VMoN2(11-20) slab in P-6m2, 5.6 Å film | PET-OMAD-S (machine-learned potential) | γ_surf: 2.78 J/m^2
TaW3Mo4 in Immm, (010) surface, 6.7 Å film | EAM (force field) | γ_surf: 2.33 J/m^2
CsSnBi in P63mc, (10-10) surface, 15.8 Å film | PBEsol | γ_surf: 0.44 J/m^2
RuAgO4(010) slab in P-1, 14.4 Å film | HSE06 (remark: doubtful: it includes the strain energy of another functional's geometry) | γ_surf: 0.18 J/m^2
TiVO4(010) slab in Imm2, 3.8 Å film | r²SCAN (remark: doubtful) | γ_surf: 0.60 J/m^2
CaMg5Se6 in C2/m, (010) surface, 17.6 Å film | r²SCAN | γ_surf: 0.88 J/m^2
ordered Cd0.5Zn0.5S(110) slab in Pmn2_1, 13.7 Å film | PBEsol | γ_surf: 0.39 J/m^2
BaTeS3(001) slab in Pnma, 5.5 Å film | PET-MAD-S 1.6 (machine-learned potential) | γ_surf: 0.30 J/m^2
PdAuIn4(101) slab in P4/mmm, 3.7 Å film | PET-OMat-S (machine-learned potential) | γ_surf: 0.49 J/m^2
Ti5IrGa2(100) slab in I4/mmm, 4.5 Å film | PBEsol | γ_surf: 1.95 J/m^2
WCo in P63/mmc, (10-10) surface, 12.4 Å film | SevenNet-0 (machine-learned potential) | γ_surf: 3.19 J/m^2
V2MoPd(110) slab in P4/mmm, 8.7 Å film | HSE12s+SOC (remark: doubtful: it includes the strain energy of another functional's geometry) | γ_surf: 2.15 J/m^2
TaRuCo2 in I4/mmm, (100) surface, 3.7 Å film | LDA (remark: doubtful: it includes the strain energy of another functional's geometry) | γ_surf: 3.43 J/m^2
Nb3Ir4Zn(110) slab in P4/mmm, 6.1 Å film | PBEsol | γ_surf: 2.79 J/m^2
PdAuIn(11-20) slab in R-3m, 6.6 Å film | SevenNet-0 (machine-learned potential) | γ_surf: 0.71 J/m^2
ScAu3(001) slab in Pmmn, 5.0 Å film | r²SCAN | γ_surf: 0.94 J/m^2